Computed values

When the removal of one surface atom as RuI4(g) on initially unpassivated ruthenium (10-10) surface with iodine adsorbed to an areal density of 6.5 atoms/nm² (0.92 nm² cell) is calculated with rev-vdW-DF2//r2SCAN+rVV10 (remark: not checked against measurements; an upper bound; its electronic state is in doubt; r2SCAN+rVV10's magnetism here may be an artefact), the energy required for removal at the least strongly held site found, any ligands being taken from the surface is 10.13 eV. We ran r2SCAN on an O atom (bonded to 1 In, 2 Ga and 1 Zn; 2.89 Å from the defect) at an O vacancy (charge 0; the missing O was bonded to 2 Ga; nearest metals Ga at 1.7 Å, Ga at 1.7 Å, Zn at 2.7 Å, Ga at 2.9 Å and Zn at 3.1 Å) in amorphous In-Ga-Zn oxide (In:Ga:Zn = 1:4:1) (remark: not checked against measurements; a learned potential made the glass; with the core hole its sign may differ) and found that its initial-state contribution to the O 1s binding energy shift from the average over O atoms in the defect-free film is -0.02 eV and its change in the atom's initial-state O 1s binding energy on introducing the defect is -0.05 eV. We ran r2SCAN+rVV10 on a gain peak (mostly the C-H stretch of CH3 bonded to N; the higher in wavenumber of 2 such) in the infrared difference spectrum (after less before, reacting groups only, field normal to the surface, 20 cm-1 line width) of the step SiMe3(NMe2) → SiMe3* + NMe2* on bare Rh(111) (1.0 nm² cell) (remark: such values missed their lab check in r2SCAN+rVV10; the product may have lower forms) and found that its harmonic frequency is 2991 cm-1. When Be on Y's site in rhombohedral YOF (R-3m) is calculated with DD-RSH-CAM (remark: a charge may not be stable; the carriers may be the host's own; the host's gap may be too wide; this method missed its lab check), the (3+/2+) level relative to the valence band maximum is 2.24 eV, the (3+/2+) level's depth below the conduction band minimum is 6.29 eV, the (2+/1+) level relative to the valence band maximum is 2.48 eV and the (2+/1+) level's depth below the conduction band minimum is 6.05 eV. When a surface Cu atom (bonded to 9 Cu, and to Cl and Al of the adsorbate; 0.1 Å above the adsorbate-free surface's top heavy atom; one of 2 alike) beside intact adsorbed AlMeCl2 on adsorbate-free Cu (111) facet (coverage 1.14 per nm²) is calculated with r2SCAN ΔSCF on r2SCAN+rVV10 geometries (remark: its lab check passed, but had no case like this), the Cu 2p3/2 core-level binding energy relative to E_F (calibrated against one experimental peak) is 932.70 eV, the Cu 2p3/2 binding energy shift relative to the substrate peak is -0.10 eV, the initial-state contribution to the substrate-referenced copper 2p3/2 binding-energy shift is -0.11 eV and the final-state term of ΔE_B(Cu 2p3/2) relative to the substrate peak is 0.01 eV. We ran PBEsol on a supported Ag_2 cluster on bare RuAl(110) (unreacted with the surface) (remark: the same calculation in r2SCAN+rVV10 missed its lab check) and found that its relative energy of the upright or heaped isomer with respect to the flat-lying isomer is 1.82 eV. We ran HSE06 on a C-for-O substitution complexed with a Sn-for-Hf substitution in monoclinic HfO₂ (P2₁/c, #14) (on the O site with 3 Hf neighbours at a mean 2.08 Å, net spin 1 μB at charge +1 and 2 μB at charge 0) (remark: one charge is never the lowest (negative U); the spin is unsure; the host also self-traps holes; such energies were too low in their lab check) and found that its photon energy of vertical emission on hole capture at charge 0, if radiative is 0.62 eV. We ran ωB97M-V with measured sublimation enthalpies on the reaction MoCp(CO)2(NO)(g) + 8/3 O3(g) → Mo(s) + 4 CO2(g) + 3 CO(g) + 5/2 H2(g) + 1/2 N2(g) (remark: this method missed its lab check) and found that its Δ_rH(298 K) is -22.81 eV. When an Al vacancy near the interface of SiO2 on the polar faces of Al0.25Ga0.75N (3.9 Å into the Al0.25Ga0.75N from interface 2, the N face, (000-1), of Al0.25Ga0.75N against SiO2, at a site bonded to 4 N) is calculated with HISS (remark: one site in one model; the defect moves or rebonds away from this site; not converged with the cell's size; the same calculation in HSE06 missed its lab check), the E_t − E_v (+4/+3), Al₀.₂₅Ga₀.₇₅N is 0.42 eV and the E_t − E_v (+3/0), Al₀.₂₅Ga₀.₇₅N is 1.24 eV. When the gas-phase dissociation Nb(NtBu)Br → NbBr + NtBu is calculated with CCSD(T)//ωB97X-D3(BJ) (remark: not checked against measurements; a large triples correction), the bond dissociation energy (BDE) at 0 K is 5.77 eV. When adsorbed CH₂CCHCCH on Ir(100) is calculated with rev-vdW-DF2 (remark: this method missed its lab check), the adsorbate binding energy (negative = attractive) is -5.82 eV and the E_f (vs. CH₄(g), H₂(g)) is 3.55 eV. When the gas-phase protolysis GeH2(OCH3)2 + CH3OH → GeH(OCH3)3 + H2 is calculated with transition-state theory with Eckart tunneling on PW6B95-D3(BJ)//ωB97X-D3(BJ) (remark: the same calculation in ωB97M-V missed its lab check on rates), the log10 of the bimolecular rate constant in cm³/(molecule·s) at 100 °C (high-pressure limit) is -33.7, the log10 of the bimolecular rate constant in cm³/(molecule·s) at 200 °C (high-pressure limit) is -29.8, the log10 of the bimolecular rate constant in cm³/(molecule·s) at 300 °C (high-pressure limit) is -27.1 and the log10 of the bimolecular rate constant in cm³/(molecule·s) at 400 °C (high-pressure limit) is -25.2. We ran PBEsol on r2SCAN geometries on dissolved Zn in Al₃Ru₂ (I4/mmm, #139) (rich limits set by the pure elements or spontaneous vacancies, ignoring other compounds) (remark: the same calculation in r2SCAN missed its lab check; this route is in doubt) and found that its activation energy for Ru-vacancy-mediated diffusion at equilibrium under Ru-rich conditions, referenced to the most stable site is 6.79 eV, its equilibrium activation energy for diffusion by the Al vacancy mechanism, relative to its most stable site (Ru-rich limit) is 2.86 eV, its equilibrium activation energy for diffusion by the Ru vacancy mechanism, relative to its most stable site (Al-rich limit) is 3.67 eV and its activation energy for Al-vacancy-mediated diffusion at equilibrium under Al-rich conditions, referenced to the most stable site is 5.33 eV. When the reaction Si-H* + SiH2(NMe2)2 → Si-SiH2(NMe2)* + HNMe2 (ligand exchange on a hydrogen-ended surface) on Si(100)-2×1 slab with the dangling bond of every dimer atom saturated by one H (1.18 nm² cell) is calculated with HSE06-D3(BJ)//r2SCAN+rVV10 with a CCSD(T) cluster correction (remark: not checked against measurements), the adsorption energy E_ads of the reactant (negative = exothermic) is -0.62 eV and the energy of the separated products relative to the separated reactants is 0.21 eV. When the band of the Al-O stretch of OH bonded to two Al (mixed with the Al-O stretch of OH bonded to two Al and Ti; the lower in wavenumber of 2 such; one mode per cell) at the reacting site after the step O-SiMe3* + TiCl4 → O-TiCl3* + SiMe3Cl (earlier: SiMe3(NMe2) binds at O-H and loses NMe2 as HNMe2) on hydroxylated (0001) surface of α-Al₂O₃ at a bridging OH coverage of 15.3 nm⁻² (1.4 nm² cell) is calculated with rev-vdW-DF2 (remark: the product may have lower forms), the average interatomic distance in the bonds that stretch is 1.852 Å. We ran rev-vdW-DF2 on the band of the O-H stretch of weakly hydrogen-bonded OH bonded to Si (the higher in wavenumber of 2 such; 2 modes per cell) at the reacting site before the step O-SiMe3* + Al2Me6 → O-Al2Me5* + SiMe4 (earlier: SiMe3(NMe2) binds at O-H and loses NMe2 as HNMe2) on SiO₂(101) (α-cristobalite, 4.9 single silanols/nm²) (1.6 nm² cell) (remark: such values missed their lab check in r2SCAN+rVV10) and found that its harmonic vibrational frequency (intensity-weighted average) is 3608 cm-1. When gaseous AlMe(dmae) (name: (2-dimethylaminoethoxo)(methyl)aluminium) is calculated with binary-encounter-Bethe (BEB) theory on G0W0 levels//ωB97X-D3(BJ) (remark: not checked against measurements), the total EI cross section (50 eV) is 21.0 Å², the total EI cross section (70 eV) is 22.1 Å², the total EI cross section (100 eV) is 21.4 Å², the total EI cross section (200 eV) is 16.8 Å², the total EI cross section (500 eV) is 9.83 Å² and the total EI cross section (1000 eV) is 5.94 Å². When an Al atom (bonded to 4 O at 1.71 to 1.78 Å; 4.9 Å from the defect's centre; 0.9 Å into the amorphous Al2O3 from the interface) at an O vacancy with added H (charge +3; 2.1 Å into the amorphous InGaZnO4 from the interface) in a stack of amorphous Al₂O₃ film on amorphous InGaZnO₄ is calculated with HSE06 ΔSCF (remark: atoms' shifts narrowly missed their lab check; one small model of the interface; includes a wider rearrangement of the stack; an unsure alignment; atoms move off their sites; the passivant doesn't stay bonded at the defect; the frozen core made Al's shifts 12% off in test molecules), the Al 2p XPS peak shift toward higher binding energy from the average position inside the amorphous Al₂O₃ before the defect is introduced is 0.37 eV. When an extra hydrogen atom in an interstitial position near the boundary between HfO₂ (amorphous) and WS₂ (monolayer) (0.4 Å into the monolayer WS2 from interface 1, bonded to 1 O at charge +1, bonded to 1 Hf at charge -1) is calculated with HISS (remark: one site in one model; its depth differs with its charge; the same calculation in HSE06 missed its lab check), the effective Hubbard correlation energy U of the defect at charge 0 is -3.62 eV. We ran binary-encounter-Bethe (BEB) theory on G0W0 levels//ωB97X-D3(BJ) on gaseous BH3(CO) (name: carbonyltrihydridoboron) (remark: not checked against measurements) and found that its total EI cross section (15 eV) is 0.547 Å², its total EI cross section (20 eV) is 1.78 Å², its total EI cross section (30 eV) is 3.85 Å², its total EI cross section (50 eV) is 5.55 Å², its total EI cross section (70 eV) is 5.97 Å² and its total EI cross section (100 eV) is 5.88 Å². When a Zr atom (bonded to 6 O at 2.12 to 2.29 Å; 2.1 Å from the defect's centre; 1.4 Å into the orthorhombic Hf0.5Zr0.5O2 from the interface) at an O vacancy (charge -1; spin moment 1 μB; at the interface) in a stack of orthorhombic-phase (100) Hf₀.₅Zr₀.₅O₂ on top of a-Al₂O₃ is calculated with PBEsol ΔSCF on HSE06 geometries (remark: atoms' shifts narrowly missed their lab check; one small model of the interface; the alloy is an ordered stand-in; the mean of any spin-split line), the Zr 3d core-level binding-energy shift relative to the mean line inside the defect-free orthorhombic Hf₀.₅Zr₀.₅O₂ is -1.79 eV. We ran HSE06 on an O-vacancy defect near the HfO₂(100) (orthorhombic)/Al₂O₃ (amorphous) interface (5.1 Å into the amorphous Al2O3 from interface 2, at a site bonded to 3 Al) (remark: one site in one model; a lower structure may be missing; this method missed its lab check; includes rebonding) and found that its 1D configuration coordinate offset ΔQ, charge states +2/0 is 12.3 amu^½ Å. When an Y-for-Sn substitution complexed with an Y-for-Sn substitution in α-OSn (charge 0, atom: Y with 5 O at 2.10 to 2.26 Å, part of the defect) is calculated with r2SCAN, the QTAIM atomic charge of Y in the ground state is 2.17 e. When the reaction N-Zr(C5H5)(NH2)2* + NH3 → N-Zr(NH2)3* + CpH (co-reactant's ligand exchange; following N-H* + ZrCp(NMe2)3 → N-Zr(C5H5)(NMe2)2* + HNMe2 and then N-Zr(C5H5)(NMe2)2* + NH3 → N-Zr(C5H5)(NH2)(NMe2)* + HNMe2 and then N-Zr(C5H5)(NH2)(NMe2)* + NH3 → N-Zr(C5H5)(NH2)2* + HNMe2; the grafted Zr is bonded to one NH of the surface) on β-Si₃N₄(0001) with respective NH₂ and NH surface densities of 6.0 and 6.0 nm⁻² (1.50 nm² cell) is calculated with rev-vdW-DF2//r2SCAN+rVV10 (remark: r2SCAN+rVV10 missed its lab check on barriers; a higher saddle may lie on the way), the E_a (from the adsorbed state) is 1.94 eV, the E(TS) − E(separated reactants) is 1.28 eV and the reverse barrier from the adsorbed products is 0.46 eV.